Calculated properties

| Compound | System | Functional | Remark | Result |
|---|---|---|---|---|
| amorphous Ga-Zn oxide (Ga:Zn = 2:1) | Ga atom (bonded to 4 O at 1.81 to 1.95 Å), defect-free, quenched sample 6 | LAK on r2SCAN geometries | such values missed their lab check; a learned potential made the glass | gallium-71 quadrupolar coupling C_Q 22.9 MHz |
| a-Ga-Zn-O (cation ratio Ga:Zn = 5:1) | Ga atom (neighbours O at 1.81, 1.85 and 1.95 Å; H at 1.55 Å; nearest metal Ga at 2.73 Å; 1.55 Å from the defect) at an O vacancy holding one H (charge +1; as H on metal; the missing O was bonded to 3 Ga; nearest metals Ga at 1.6 Å, Ga at 2.0 Å, Ga at 3.0 Å, Ga at 3.1 Å and Zn at 3.3 Å) | HSE06 on r2SCAN geometries | such values missed their lab check; a learned potential made the glass; includes a lasting rearrangement of the glass | gallium-71 quadrupolar coupling C_Q 32.0 MHz; ηQ 0.82 |
| a-In-Ga-O (cation ratio In:Ga = 1:5) | Ga atom (bonded to 4 O at 1.84 to 1.91 Å) (the higher in coupling of 2 such), defect-free, melt-quenched sample 8 | r2SCAN with semicore states | such values missed their lab check; a learned potential made the glass | gallium-71 quadrupolar coupling C_Q 18.5 MHz |
| a-InGaZnO (In:Ga:Zn = 1:4:1) | Ga atom (bonded to 4 O; 2.92 Å from the defect) at an O vacancy holding two H (charge 0; as two H on metals; the missing O was bonded to 3 Ga; nearest metals Ga at 2.1 Å, Ga at 2.3 Å, Ga at 2.9 Å, Zn at 3.0 Å and Ga at 3.2 Å) | HSE06 on r2SCAN geometries | such values missed their lab check; a learned potential made the glass; includes a lasting rearrangement of the glass | gallium-71 quadrupolar coupling C_Q -17.4 MHz |
| a-In-Ga-O (cation ratio In:Ga = 1:2) | Ga atom (bonded to 4 O; to 6 O without the defect; 2.28 Å from the defect) at an O vacancy holding two H (charge 0; as two H on metals; the missing O was bonded to 3 Ga; nearest metals Ga at 1.9 Å, Ga at 2.3 Å, Ga at 2.7 Å, Ga at 3.0 Å and Ga at 3.3 Å) | HSE06 on r2SCAN geometries | such values missed their lab check; a learned potential made the glass; includes a lasting rearrangement of the glass | gallium-71 quadrupolar coupling C_Q 24.1 MHz |
| a-Ga-Zn-O (cation ratio Ga:Zn = 1:1) | Ga atom (bonded to 4 O; 3.36 Å from the defect) at an O vacancy holding one H (charge +1; as H on metal; the missing O was bonded to 2 Ga and 1 Zn; nearest metals Ga at 1.8 Å, Zn at 2.1 Å, Ga at 2.8 Å, Zn at 2.9 Å and Ga at 3.2 Å) | r²SCAN | such values missed their lab check; a learned potential made the glass | gallium-71 quadrupolar coupling C_Q -17.7 MHz; ηQ 0.62 |
| Ga2O3 (amorphous) | Ga atom (bonded to 4 O and 1 H; to 4 O without the defect; 1.70 Å from the defect) at an O vacancy holding one H (charge +1; as H on metal; the missing O was bonded to 3 Ga; nearest metals Ga at 1.7 Å, Ga at 2.1 Å, Ga at 2.3 Å, Ga at 3.3 Å and Ga at 3.3 Å) | LAK on r2SCAN geometries | such values missed their lab check; a learned potential made the glass | gallium-71 quadrupolar coupling C_Q 15.4 MHz |
| a-InGaZnO (In:Ga:Zn = 2:3:1) | Ga atom (with a share of the trapped electrons; neighbours O at 1.87, 1.92 and 1.96 Å; nearest metal In at 3.07 Å; 1.59 Å from the defect) at an O vacancy (charge 0; the missing O was bonded to 2 In and 2 Ga; nearest metals Ga at 1.6 Å, In at 2.0 Å, In at 2.2 Å, Ga at 2.2 Å and Zn at 3.5 Å) | LAK on r2SCAN geometries | such values missed their lab check; a learned potential made the glass | gallium-71 quadrupolar coupling C_Q 8.3 MHz; ηQ 0.74 |